DFT results

According to HSE06 hybrid DFT, Ga on Al's site next to interstitial Cu in alpha-Al2O3 (R-3c) (charge +2, spin 1/2, about C1 symmetry, nucleus: Cu with 6 O at 1.90 to 2.04 Å and 2 Al at 2.24 to 2.25 Å, part of the defect and with the most spin) has a ∫(ρ↑ − ρ↓) dV over the atom's Voronoi cell of 0.705 electrons, a s contribution to the site's PAW-sphere spin magnetisation of 0.006 electrons, an integrated p spin density inside the atomic PAW sphere of -0.004 electrons and a d-orbital spin population in the atom's PAW sphere of 0.710 electrons.
At the transition-state theory on rev-vdW-DF2//r2SCAN+rVV10 level, the ligand transfer F* + TiCl4 → Cl* + TiFCl3, which hands Cl to a top Hf atom (originally bonded to 5 F and 3 O; already with 2 Cl in place of as many F; already 2.8 Å from its original site) on fluorinated m-HfO2(-111) with 18.3 F/nm² (A = 1.31 nm² per surface cell) (remark: r2SCAN+rVV10 missed its lab check on barriers; a higher saddle may lie on the way; a lower path may exist; the barrier may be largely the molecule's release from another site; the starting surface has a lower form; the surface is metastable, as it has a lower form) shows a base-10 logarithm of the forward rate per unoccupied site in s⁻¹, from the gas at 1 Torr, 150 °C of -9.2, a base-10 logarithm of the forward rate per unoccupied site in s⁻¹, from the gas at 1 Torr, 250 °C of -7.5 and a base-10 logarithm of the forward rate per unoccupied site in s⁻¹, from the gas at 1 Torr, 350 °C of -6.2.
At the HSE06//r2SCAN+rVV10 level, Ge(100)-(2×1):Cl (one Cl per dimer atom) with 18.8 O per nm² adsorbed (A = 1.28 nm² per surface cell) (remark: a rebuilt layer, which a real surface needn't reach; r2SCAN+rVV10 missed its lab check on level shifts) shows a valence band maximum of the slab's upper half relative to vacuum of -6.44 eV and a vacuum-referenced CBM projected on the upper half of the slab of -4.45 eV.
At the r2SCAN meta-GGA level, an O atom (bonded to 1 In and 2 Zn at 1.91 to 2.07 Å) in amorphous InZnO_x (In/Zn = 5/1) (quenched sample no. 3, free of defects) (remark: such values missed their lab check; a learned potential made the glass) shows a ¹⁷O NMR quadrupolar coupling parameter C_Q of 4.41 MHz and an electric-field-gradient (EFG) asymmetry η of 0.29.